First-principles data

Cd-site-doped CdTe (F-43m) with 9.0×10²⁰ Cu atoms per cm³ (6.25% of that sublattice), non-SOC calculation, ordered array of charge-neutral dopants, undoped r2SCAN+rVV10 cell parameters / TASK on r2SCAN geometries (remark: not checked against measurements) / share of the conduction band edge on Cu: 1.9 % / spin splitting of the conduction band edge (minority minus majority): -0.005 eV